compound	space group	case	theory	remark	result
Nb4AlC3	P63/mmc	at 8 GPa	PET-OMat-S (machine-learned potential)	-	V/N 12.7 Å^3/atom
TiMoC	P3m1	-	TPSS	-	V/N 12.5 Å^3/atom
NiRu	P4/mmm	-	WC	-	DOS within ~0.2 eV of E_F 1.330 states/eV per atom; average Fermi velocity 3.854 10⁵ m/s
TaNbW5Mo	R3m, rhombohedral	-	SevenNet-l3i5 (machine-learned potential)	without LO-TO splitting	highest optical phonon frequency at Γ 188 cm^-1